Calculated properties

r2SCAN+U run on columbite nickel niobate(1 0 0), top layer a half layer of Ni, then O, from the bulk band edges finished: electron affinity = 2.79 eV
HSE06 run on tetragonal spinel LiZnNbO4 (P4322), (100) surface, ending in half a plane of Li over 2 O, from the bulk band edges finished: electron affinity = 2.71 eV
HSE06 run on antifluorite rubidium sulfide(1 1 0) (Fm-3m), top layer a half layer of Rb2S, then Rb2S, from the bulk band edges finished: electron affinity = 1.02 eV
r2SCAN+rVV10 run on HgInPSe (R3m), (11-20) surface, ending in HgInPSe over HgInPSe, from the bulk band edges finished: electron affinity = 5.16 eV
HSE06 run on Cs2KMn3F12 (cesium potassium manganese fluoride) (C2/c), (1 1 1) facet, top layer CsF (out of CsF2), then F, CsF (out of CsF2) and F, from the bulk band edges finished: electron affinity = 3.58 eV
r2SCAN+rVV10 run on TlYTe2 (thallium yttrium telluride) (R-3m), (10-14) facet, top layer Te, then TlY, from the bulk band edges finished: electron affinity = 3.27 eV
r2SCAN+rVV10 run on Ag2ZnGeTe4(1 1 2) (I-4), top layer a half layer of Te, then 2 Te and Ag2ZnGe, from the bulk band edges finished: electron affinity = 4.86 eV
r2SCAN run on hexagonal tungsten disilicide(10-10), top layer a half layer of W, then 2 Si, from the bulk band edges finished: electron affinity = 3.82 eV
HSE06 run on Bi3SbTe6(1 0 -1) (P2_1/m), top layer Te, then Bi, from the bulk band edges finished: electron affinity = 4.41 eV
r2SCAN run on Ba8ZrTi7O24 (barium zirconium titanium oxide) (I4mm), (1 1 0) facet, top layer a half layer of O, then Ba4Ti4O4, from the bulk band edges finished: electron affinity = 2.99 eV
HSE06 run on Tl3B3S10 (P-1), (011) surface, ending in Tl over Tl and TlS2, from the bulk band edges finished: electron affinity = 2.72 eV
r2SCAN+rVV10 run on PdSe2O5(1 0 0) (C2/c), top layer Se, then 2 O, from the bulk band edges finished: electron affinity = 4.23 eV
HSE06 run on Cu2Al2TeS3(0 0 1) (C2), top layer S, then Al, from the bulk band edges finished: electron affinity = 3.97 eV
r2SCAN run on Sr3CuPtO6 (strontium copper platinum oxide) (C2/c), (0 0 1) facet, top layer O, then SrCu, from the bulk band edges finished: electron affinity = 2.72 eV
HSE06 run on CsZn2HP2O8 (Cmce), (110) surface, ending in O (out of PO) over O, P (out of PO) and O, from the bulk band edges finished: electron affinity = 2.61 eV
r2SCAN run on BaLaCuO3 (barium lanthanum copper oxide) (Cmcm), (1 3 0) facet, top layer O, then CuO2, from the bulk band edges finished: electron affinity = 1.16 eV
r2SCAN run on Cu2ZnSiSe3S(1 1 -1) (Cm), top layer a half layer of Zn, then S, from the bulk band edges finished: electron affinity = 4.14 eV
r2SCAN run on Sr3Cu2Sc2O5S2(1 0 1) (I4/mmm), top layer S, then Cu, from the bulk band edges finished: electron affinity = 1.19 eV
r2SCAN+rVV10 run on CdGa2SnAs4 (I-42m), (001) surface, ending in half a plane of Ga over 2 As, from the bulk band edges finished: electron affinity = 4.56 eV
r2SCAN+rVV10 run on SnGeS3(1 0 0) (P2_1/c), top layer S, then Ge, from the bulk band edges finished: electron affinity = 3.99 eV
r2SCAN+rVV10 run on In2Se5 (indium selenide) (Cc), (0 1 0) facet, top layer Se, then Se and Se, from the bulk band edges finished: electron affinity = 4.01 eV
HSE06 run on CuCrSnS4 (copper chromium tin sulfide) (Imma), (0 0 1) facet, top layer 2 S, then 2 Sn, from the bulk band edges finished: electron affinity = 4.72 eV
HSE06 run on lithium sodium carbonate(0 1 1) (P1), top layer Na, then Na and O, from the bulk band edges finished: electron affinity = -0.78 eV
HSE06 run on SrCaCoF7 (strontium calcium cobalt fluoride) (Pnma), (0 1 0) facet, top layer F, then F and SrCaCoF3, from the bulk band edges finished: electron affinity = 5.53 eV